Computed values

Formula & Space group & System & Theory & Remark & Result & experiment \\
\hline
YCuSe₂ & P2/m & copper-on-yttrium antisite, Wyck. 1a, frac. coords. 0 0 0, most defect-favoring growth limit & r²SCAN with HSE06 band edges & further charges may be stable & E_f(q = 0, EF = E_VBM) 1.88 eV; E_f(q = -1, EF = E_VBM) 1.97 eV; E_f(q = -2, EF = E_VBM) 2.26 eV & - \\
h-BN & P6₃/mmc & beryllium substituting for boron next to magnesium substituting for boron & PBE0 & Be_B–Mg_B(0) has rearranged away from the named sites; Be_B–Mg_B(-1) has rearranged away from the named sites & E(0/-1) - E_VBM 2.02 eV & - \\
SmPd₂Ge₂(103) surface & I4/mmm & Pd termination above Ge & r2SCAN meta-GGA & - & vacuum work function 4.11 eV & - \\
ordered Hf₀.₅Zr₀.₅O₂ & P4̄m2 & hafnium interstitial & HSE06 hybrid DFT & further charges may be stable & E(+4/+2) - E_VBM 3.68 eV; E_CBM - E(+4/+2) 2.27 eV; E(+2/0) - E_VBM 4.63 eV; E_CBM - E(+2/0) 1.33 eV & - \\
MnP-type PtGe & Pnma & neutral Pt vacancy, Pt-rich & r2SCAN meta-GGA & - & formation energy before relaxation 1.61 eV; ΔM_net 0.0 Bohr magnetons & - \\
Ba3V2O8 & R-3m & (10-11) surface, ending in half a plane of Ba over Ba and O & r2SCAN meta-GGA & - & occupied surface-state energy relative to the VBM 0.25 eV; mean in-plane tensile surface stress 0.5 N/m & - \\
cubic In₂O₃ & - & magnesium substituting for indium next to nitrogen substituting for oxygen & PBE0 & the host may rearrange around Mg_In–N_O(+4) & binding energy for Mg_In[0] + N_O[+4] → (Mg_In-N_O)[+4] (positive if bound) 2.42 eV & - \\
La₄Al₂O₉ & P2₁/c & lanthanum interstitial & r²SCAN with HSE06 band edges & - & zero-phonon line for hole capture in charge state +2 4.16 eV; relaxation energy E_rel (hole capture, initial charge +2) 0.79 eV; mean phonon energy Eph for capture of a hole by the +2 charge state 61 meV; S (Huang–Rhys, lower bound) for h⁺ capture at q = +2 13.0; ΔEb (classical, nonradiative hole capture, q = +2) 3.59 eV; peak emission energy Eem for hole capture at charge +2 (if radiative) 3.37 eV & - \\
ZrFe₄Al₈(110) surface & I4/mmm & a half layer of Fe termination above 2 Al & r2SCAN meta-GGA & - & mean in-plane tensile surface stress 0.8 N/m & - \\
Zn2NiO4 & Imma & - & r2SCAN meta-GGA & - & Ni magnetic moment 0.12 Bohr magnetons & - \\
Zn₄BeS₅ & I4̄m2 & hydrogen interstitial defect & r²SCAN with HSE06 band edges & - & E(+1/-1) - E_VBM 2.17 eV; E_CBM - E(+1/-1) 1.59 eV & - \\
Mg3Ta2O8 & C2/c & (110) surface, ending in 2 O over Mg & r2SCAN meta-GGA & - & occupied surface-state energy relative to the VBM 0.31 eV; mean in-plane tensile surface stress 1.0 N/m & - \\
galena (PbS) & Fm-3m & - & r²SCAN+rVV10 & - & calculated lowest direct bandgap including spin-orbit interaction 0.10 eV & smallest direct gap = 0.41 eV (rocksalt, 300 K) \\
Ba₃V₂O₃S₄(101̄1) surface & P6₃ & BaS termination above S, from the bulk band edges & r2SCAN meta-GGA & - & VBM depth below vacuum 4.18 eV & - \\
Ba₄Sn₃O₁₀ & I4/mmm & promethium substituting for barium, site multiplicity 4, Wyckoff letter e, coordinates 0 0 0.3 & r²SCAN with HSE06 band edges & 4f levels left out & E(+1/0) - E_VBM 3.11 eV; E_CBM - E(+1/0) 0.01 eV & - \\
C14H10Cl4Fe2N8 & P21/c & - & r²SCAN+rVV10 & - & area-normalized exfoliation energy 17.3 meV Å⁻²; layer exfoliation energy (ΔE_exf) 13 meV atom⁻¹; monolayer ionization potential 3.48 eV; electron affinity of the monolayer 2.53 eV & - \\